DFT results

Formula  Case  Functional  Remark  Result
an O vacancy with added N near the interface of amorphous HfO2 on amorphous SiO2  2.7 Å into the amorphous HfO2 from interface 1  HSE06  one site in one model  M_tot (spin) for charge state +1 0.00 Bohr magnetons; N–O bond length, the shortest bond of the N atom, in charge state +1 1.493 Å; net atomic charge on the N atom from IAO population analysis, charge state +1 -0.62 e
one Se atom on free-standing pristine monolayer 1H-WSe2  at the transition state for passing through  RPBE-D3(0) on r2SCAN+rVV10 geometries  bonds of the sheet break open; new bonds form within the sheet; the top is a crossing of two spin states, not a saddle; changing places with one of the sheet's atoms may be far easier  total spin magnetic moment 2 Bohr magnetons
near-interface H-decorated B_C defect in the polar-face SiO₂/4H-SiC stack  interface 1 (SiO₂ on the silicon face, (0001), of 4H-SiC), 1.3 Å into the 4H-SiC  HSE06  one site in one model; its depth differs with its charge  M_tot (spin) for charge state 0 0.00 Bohr magnetons
an N vacancy with added H near the interface of Si3N4 on the polar faces of Al0.25Ga0.75N  1.2 Å into the amorphous Si3N4 from interface 1, the metal face, (0001), of Al0.25Ga0.75N against Si3N4  HSE06  one site in one model; the passivant doesn't stay bonded at the defect; its depth differs with its charge  M_tot (spin) for charge state +2 0.00 Bohr magnetons; H–N bond length, the shortest bond of the H atom, in charge state +2 1.030 Å; net atomic charge on the H atom from IAO population analysis, charge state +2 0.30 e
vacant O site near the boundary between SiO₂ and GaN(11̄00)  d = 0.7 Å from interface 1 into a-SiO₂, first shell 1 Ga / 1 Si  HSE06  one site in one model  M_tot (spin) for charge state 0 0.00 Bohr magnetons; d_min(Si-Ga) across the vacancy, q = 0 2.40 Å
O interstitial near the SiO₂/Si₃N₄ interface  host a-Si₃N₄, depth from interface 2: 1.4 Å, bonded neighbors: 2 Si at q = +2, 2 Si at q = -2  HSE06  one site in one model; its depth differs with its charge  M_tot (spin) for charge state +1 1 Bohr magnetons; O–Si bond length, the shortest bond of the O atom, in charge state +1 1.605 Å; net atomic charge on the O atom from IAO population analysis, charge state +1 -0.88 e; Hirshfeld spin population of the most spin-polarized atom, N, charge state +1 0.37 Bohr magnetons
H_i near the HfO₂/GaN(0001) interface  4.6 Å from interface 2 into the amorphous HfO₂ layer, N-polar GaN(0001̄) in contact with a-HfO₂, +1 charge state bonded to 1 O, -1 charge state bonded to 3 Hf  HSE06  one site in one model  M_tot (spin) for charge state -1 0.00 Bohr magnetons; H–Hf bond length, the shortest bond of the H atom, in charge state -1 1.991 Å; net atomic charge on the H atom from IAO population analysis, charge state -1 -0.23 e
nitrogen on the oxygen site with added fluorine near the interface of a-SiO₂ on a-InGaZnO₄  in the amorphous InGaZnO₄, 6.5 Å away from interface 1  HSE06  one site in one model; its depth differs with its charge  M_tot (spin) for charge state -2 0.00 Bohr magnetons
nitrogen on the oxygen site with added fluorine near the interface of a-HfO₂ on a-In₂O₃  in the amorphous In₂O₃, 0.6 Å away from interface 1  HSE06  one site in one model; its depth differs with its charge  M_tot (spin) for charge state -2 0.00 Bohr magnetons
N_i near the a-Al₂O₃/a-InGaZnO₄ interface  1.1 Å into the amorphous InGaZnO4 from interface 1, bonded to 1 Ga + 2 O at charge +3, bonded to 1 Al + 1 Ga + 1 O + 1 Zn at charge -1  HSE06  one site in one model  M_tot (spin) for charge state 0 1 Bohr magnetons; N–O bond length, the shortest bond of the N atom, in charge state 0 1.313 Å; net atomic charge on the N atom from IAO population analysis, charge state 0 -0.43 e; Hirshfeld spin population of the most spin-polarized atom, N, charge state 0 0.60 Bohr magnetons
one Br atom on a suspended h-BN monolayer with an SW defect  as landed from above on the face-asymmetric relaxed defect (upper side defined)  RPBE-D3(0) on r2SCAN+rVV10 geometries  bonds of the sheet break open; new bonds form within the sheet; the atom heals the defect  total spin magnetic moment 1 Bohr magnetons
an N vacancy with added H near the interface of SiO2 on the polar faces of Al0.25Ga0.75N  1.3 Å into the Al0.25Ga0.75N from interface 1, the metal face, (0001), of Al0.25Ga0.75N against SiO2  HSE06  one site in one model; the passivant doesn't stay bonded at the defect; the defect moves or rebonds away from this site; its depth differs with its charge  M_tot (spin) for charge state +3 1 Bohr magnetons; H–O bond length, the shortest bond of the H atom, in charge state +3 0.978 Å; net atomic charge on the H atom from IAO population analysis, charge state +3 0.41 e; Hirshfeld spin population of the most spin-polarized atom, Ga, charge state +3 0.51 Bohr magnetons
H interstitial close to the Si(001)/SiO₂ interface  Δz = 0.5 Å into Si from interface 1, 1 O bonded in the +1 state, 1 Si in the -1 state  HSE06  one site in one model  M_tot (spin) for charge state 0 1 Bohr magnetons; H–Si bond length, the shortest bond of the H atom, in charge state 0 1.487 Å; net atomic charge on the H atom from IAO population analysis, charge state 0 -0.08 e; Hirshfeld spin population of the most spin-polarized atom, Si, charge state 0 0.48 Bohr magnetons
defect complex of an oxygen vacancy and an added hydrogen atom near the a-Al₂O₃/a-SiO₂ heterointerface  in the amorphous Al₂O₃, 2.1 Å away from interface 1  HSE06  one site in one model  M_tot (spin) for charge state 0 1 Bohr magnetons; H–Al bond length, the shortest bond of the H atom, in charge state 0 1.720 Å; net atomic charge on the H atom from IAO population analysis, charge state 0 -0.25 e; Hirshfeld spin population of the most spin-polarized atom, Al, charge state 0 0.40 Bohr magnetons
O vacancy near the interface of ZrO₂ on SiO₂ on Si(001)  a-SiO₂, 2.7 Å from interface 3, the 2nd SiO₂/ZrO₂ interface, 1 Si + 1 Zr nearest neighbours  HSE06  one site in one model  M_tot (spin) for charge state +1 1 Bohr magnetons; d_min(Si-Zr) across the vacancy, q = +1 3.89 Å; Hirshfeld spin population of the most spin-polarized atom, Si, charge state +1 0.55 Bohr magnetons
an extra Ni atom in hydrogenated amorphous silicon, with 10% H  charge 0, mean over cells' lowest sites  r2SCAN  a learned potential made the glass  total magnetic moment 0.0 Bohr magnetons